First-principles data

HISS run on (010)-oriented In3Ga2AsSb4 surface (Cm), 8.9 Å film finished: ionization energy = 5.22 eV